Computed values

crystal; symmetry; case; functional; remark; result
SiCN etching by aqueous OH⁻ plus N(CH3)4⁺ (cluster Si(CH3)(OH)2-NHSiH3, Si-N bond broken); -; 3 further explicit waters, etchant at 1 mol/L, its parts already together, associative path; B3LYP-D4/C-PCM; "this method missed its lab check; ωB97M-V's Si-N barriers are far below those from measured etch rates"; ΔG at 25 °C from the lower to the upper of the two points defining the ωB97M-V barrier 89.9 kJ/mol
amorphous InGaZnO_x (In/Ga/Zn molar ratio 3/1/1); -; "O atom (bonded to 2 In and 1 Ga; 2.87 Å from the defect) at an O vacancy (charge +2; the missing O was bonded to 3 In and 1 Zn; nearest metals In at 2.2 Å, In at 2.4 Å, Zn at 2.7 Å, In at 2.7 Å and Zn at 2.9 Å)"; r2SCAN meta-GGA; "such values missed their lab check; a learned potential made the glass"; "¹⁷O quadrupolar coupling constant C_Q -4.07 MHz; EFG asymmetry parameter η 0.55"
breakup of surface-bound SiHI2 into an adsorbed SiHI fragment and one iodine adatom on the scandium/silicon-terminated (010) face of ScSi (c the shortest axis, b the longest); -; -; harmonic transition-state theory on r2SCAN+rVV10//rev-vdW-DF2; "the same calculation in rev-vdW-DF2 missed its lab check on barriers; the saddle has no imaginary mode on a rigid slab; a reactant or product has no intact minimum; further bonds break past the saddle"; "log10(k_1/s⁻¹), forward step, T = 200 °C 12.2; log10(k_1/s⁻¹), forward step, T = 300 °C 12.2; log10(k_1/s⁻¹), forward step, T = 400 °C 12.2"
amorphous InGaZnO_x (In/Ga/Zn molar ratio 1/3/2); -; "H atom (of a hydroxyl; nearest O at 0.983 and 1.80 Å; its O has Zn at 1.95 Å (which has 5 O), In at 2.10 Å (6 O)) at interstitial H (charge +1; as a hydroxyl; nearest metals Zn at 2.3 Å, In at 2.6 Å, Ga at 2.8 Å, Zn at 2.9 Å and Ga at 2.9 Å)"; HSE06 on r2SCAN geometries; "such values missed their lab check, which had only other elements; a learned potential made the glass; includes a lasting rearrangement of the glass"; "nuclear quadrupole coupling constant C_Q of ²H 0.237 MHz; EFG asymmetry parameter η 0.09"
an O vacancy with added N near the interface of amorphous HfO2 on amorphous SiO2 (model 2); -; 0.3 Å into the amorphous HfO2 from interface 1; r2SCAN meta-GGA; "one site in one model; shallow levels aren't counted; the passivant doesn't stay bonded at the defect; includes a wider rearrangement of the stack; a more oxidized form may be more stable; its depth differs with its charge"; "stable charge state at the VBM of amorphous HfO2 5 e; stable charge state at the CBM of amorphous HfO2 -1 e"
aqueous-phase Si–Br bond cleavage by H2O in a Si(SiH3)3–Br cluster representing silicon after halogen etching; -; 4 further explicit waters, in pure water, associative path; B3LYP-D4/C-PCM; "this method missed its lab check; rough, as its top isn't a saddle"; ΔG at 25 °C from the lower to the upper of the two points defining the ωB97M-V barrier 46.2 kJ/mol
gaseous [MgF2]2; -; name: magnesium difluoride dimer; G0W0@ωB97X-D3(BJ)//ωB97X-D3(BJ); not checked against measurements; binding energy of the occupied level numbered 8 from the HOMO, degenerate sets counted once 37.3 eV
the reaction BOC(CH3)(CHC(CH3)(O))* → acac* + B* on Ir(100); -; acac: acetylacetonate; harmonic transition-state theory on r2SCAN+rVV10//rev-vdW-DF2; "the same calculation in rev-vdW-DF2 missed its lab check on barriers; the barrier may be too low, as DFT didn't follow the whole path"; "log10(k_1/s⁻¹), forward step, T = 200 °C -0.3; log10(k_1/s⁻¹), forward step, T = 300 °C 2.2; log10(k_1/s⁻¹), forward step, T = 400 °C 3.9; log10 of the backward rate constant in site⁻¹ s⁻¹ at 300 °C and unit coverages 2.7"
F-43m phase of GaSb with Be-for-Ga substitution at 6.25% of the Ga positions (doping level 1.1×10²¹ cm⁻³); -; periodic array of neutral dopants, at the undoped r2SCAN+rVV10 lattice, no spin-orbit coupling; TASK on r2SCAN geometries; the same calculation in HSE06 missed its lab check; "calculated energy gap change of the dopant-free host with an equal number of holes in a homogeneous neutralizing background 0.002 eV; optical band gap widening (undoped host, same hole concentration, jellium background) 0.732 eV; hole effective mass from the plasma frequency (undoped host in jellium, same p) 0.336 m₀; unscreened intraband plasma energy ħω_p of the undoped host cell charged with an equal number of holes in jellium 2.12 eV"
S/NiAl(100) (Al-terminated surface); -; 1.5 S atoms/nm², most stable site; rev-vdW-DF2; -; "vertical offset of S above the highest atoms of the clean substrate 1.61 Å; distance from the sulfur atom to its nearest aluminum neighbor 2.54 Å; net Bader charge of S -1.48 e"
gaseous Zr(NH2)3(NMe2); -; name: triamido(dimethylamido)zirconium; G0W0@ωB97X-D3(BJ)//ωB97X-D3(BJ); not checked against measurements; "binding energy of the occupied level numbered 1 from the HOMO, degenerate sets counted once 8.3 eV; binding energy of the occupied level numbered 2 from the HOMO, degenerate sets counted once 9.0 eV; binding energy of the occupied level numbered 3 from the HOMO, degenerate sets counted once 9.6 eV; binding energy of the occupied level numbered 4 from the HOMO, degenerate sets counted once 11.0 eV; binding energy of the occupied level numbered 5 from the HOMO, degenerate sets counted once 12.2 eV; binding energy of the occupied level numbered 6 from the HOMO, degenerate sets counted once 12.5 eV"
adsorbate-free Pt(111); -; "C atom (in C12H9Co2O6; bonded to 2 C, and to 2 Pt of the surface) of reacted dicobalt hexacarbonyl tert-butylacetylene (split into C12H9Co2O6 (on Pt) and H (on Pt)), coverage 0.94 per nm²"; r2SCAN+rVV10; other products may be lower; "smallest bond length d(C–C) 1.41 Å; longest C–C bond length 1.54 Å; shortest C–Pt bond length to the surface 2.13 Å; longest adsorbate–surface C–Pt bond 2.15 Å; perpendicular height above the outermost heavy atom of the adsorbate-free substrate 1.8 Å"
bixbyite yttrium oxide; -; Co incorporated on the Y sublattice, on the Y site with 6 O neighbours at a mean 2.28 Å, net spin 3 μB at charge -1 and 2 μB at charge -2, in a metastable form at charge -1; HSE06 hybrid DFT; "a real capture probably passes through an excited state; one vibration describes it poorly; the host also self-traps holes; such barriers missed their lab check, and real ones can be far lower"; Marcus-theory energy barrier to hole capture, initial charge -2 1.94 eV
gas-phase ligand exchange Sb(N(CH3)2)3 + Al(CH3)3 → Sb(N(CH3)2)2(CH3) + Al(N(CH3)2)(CH3)2; -; -; transition-state theory with Eckart tunneling on ωB97M-V//ωB97X-D3(BJ); "not checked against measurements; overstated, as the saddle lies below the reactants"; "log10 rate constant (cm3 molecule-1 s-1, 100 °C, high-P limit) -15.5; log10 rate constant (cm3 molecule-1 s-1, 200 °C, high-P limit) -15.6; log10 rate constant (cm3 molecule-1 s-1, 300 °C, high-P limit) -15.6; log10 rate constant (cm3 molecule-1 s-1, 400 °C, high-P limit) -15.6"
reaction Ni(CH2CHCH2)(Cp)* → Ni(Cp)* + CH2CHCH2* on Ni/Si-terminated NiSi(111) precovered with 2.6 Si per nm²; -; 1.16 nm² cell; harmonic transition-state theory on optB88-vdW//rev-vdW-DF2; "the same calculation in rev-vdW-DF2 missed its lab check on clean surfaces' barriers; may be too fast, as any rise to the separated fragments isn't counted"; "log10(k_1/s⁻¹), forward step, T = 200 °C 8.0; log10(k_1/s⁻¹), forward step, T = 300 °C 8.9; log10(k_1/s⁻¹), forward step, T = 400 °C 9.6"
Sr-doped antipolar orthorhombic Pbca Hf0.5Zr0.5O2 with 3.12% Sr on the cation sites and 1.56% charge-compensating O vacancies on the O sites; -; clamped to the polar phase's (111) plane at -2% biaxial strain, in its own lowest orientation, one quasi-random Zr16Hf15SrO63 cell; DFT (PBEsol); not checked against measurements; ΔE vs. polar Pca21 film -21.3 meV per formula unit
reaction MoCp(CO)2(NO)* → MoCp(CO)2* + NO* on Mo(321) precovered with 6.6 CO per nm²; -; 1.67 nm² cell; RPBE//rev-vdW-DF2; "the saddle has no imaginary mode on a rigid slab; the layer rearranges into a higher form than its reference, and a lower one may exist; the clean surface's value is doubtful"; TS energy shift, covered minus clean surface, gas-referenced 1.86 eV
reaction RhCp(CO)2* + H* → Rh(CO)2* + CpH* on Rh(100); -; -; harmonic transition-state theory on r2SCAN+rVV10//rev-vdW-DF2; "the same calculation in rev-vdW-DF2 missed its lab check on barriers; an adsorbate's ring lies on the surface, and has nearly left its metal; the saddle is only one stage's, and another may be higher; DFT didn't follow the whole path"; "log10(k_f/s⁻¹) at 200 °C, per site at unit coverages 0.8; log10(k_f/s⁻¹) at 300 °C, per site at unit coverages 2.9; log10(k_f/s⁻¹) at 400 °C, per site at unit coverages 4.4"
(100)-oriented Si0.5Ge0.5 with a bare surface (tilted dimers, p(2×2) superstructure); -; "F atom (bonded to Si of the surface; F-surface Si 1.62 Å) of reacted XeF2 (split into Xe (with no bond to the surface) and 2 × F (on Si)), coverage 0.82 per nm²"; r2SCAN ΔSCF on r2SCAN+rVV10 geometries; "not checked against measurements; one random arrangement of the alloy; other products may be lower"; "F 1s binding energy shift relative to F bonded to Xe in gas-phase XeF2 -1.28 eV; initial-state contribution to the fluorine 1s chemical shift from fluorine bonded to xenon in XeF2 vapour 0.07 eV; final-state relaxation contribution to the F 1s chemical shift from fluorine bonded to xenon in the free XeF2 molecule -1.35 eV"
amorphous SiO2 with 4.1 OH/nm²; -; "band of the Si-O stretch of OH bonded to Si (mixed with the bend of OH bonded to Si; the highest in wavenumber of 3 such; one mode per cell) at the reacting site after the step O-SiHCl2* + H2O → O-SiHCl(OH)* + HCl (earlier: SiHCl3 binds at O-H and loses Cl as HCl), 1.5 nm² cell"; DFT (PBEsol); "not checked against measurements; one small patch, and a learned potential made the glass; the product may have lower forms; rough, from few k-points"; IR band intensity per simulation cell (sum over both field directions parallel to the surface) 110 km/mol
dissociation of adsorbed HCHO into CH2* and O* on Ru(0001) bearing 1.3 hexafluoroacetylacetonate per nm²; -; 1.59 nm² cell, hfac: hexafluoroacetylacetonate; rev-vdW-DF2; "this method missed its lab check on clean surfaces' barriers; any barrier to entering the layer is left out"; apparent activation barrier, referenced to the gas-phase reactant -0.57 eV
a 2-atom Ag cluster on β-Si3N4(10-10) with 4.5 NH2 and 4.5 NH per nm²; -; lowest heaped or upright form; r2SCAN+rVV10; -; "smallest Ag-Ag separation within the cluster 2.55 Å; shortest bond length to surface N 2.26 Å; cluster charge by Bader (QTAIM) partitioning -0.07 e; total Hirshfeld spin moment of the cluster 0.0 μB; cluster–support adhesion energy, E_adh (gas-phase cluster fixed in the adsorbed geometry as reference, positive for binding) 1.36 eV"
a shorted capacitor of tetragonal (P4mm) PbZr0.5Ti0.5O3 (001) between Cr(001) electrodes; -; 16 cation planes thick, ending in (Zr,Ti)O2 below and PbO above, ordered alloy, bcc Cr strained to fit the film, abrupt single-domain model, polarized toward the top interface, planes counted from the interface that the polarization points away from; r2SCAN+rVV10; not checked against measurements; "out-of-plane polar cation–anion displacement δ_z in cation plane 13 0.36 Å; out-of-plane polar cation–anion displacement δ_z in cation plane 14 0.43 Å; out-of-plane polar cation–anion displacement δ_z in cation plane 15 0.40 Å; out-of-plane polar cation–anion displacement δ_z in cation plane 16 0.10 Å"
Ti2AlN (titanium aluminum nitride); #194; Mg diffusion by exchange with a vacancy, on Al's site, paired with a vacancy of Al; RPBE on r2SCAN geometries; the same calculation in r2SCAN missed its lab check; Q at fixed vacancy concentration 0.77 eV